Calculated properties

With DFT (PBEsol), we obtain for Ge1 La1 N1 Ni1 (P4/nmm) a formation energy from the elements of -0.95 eV per atom. Calculations on Cd4 O1 S3 (Pmn21) with WC (remark: doubtful: it includes the strain energy of another functional's geometry) yield a formation energy from the elements of -0.73 eV per atom.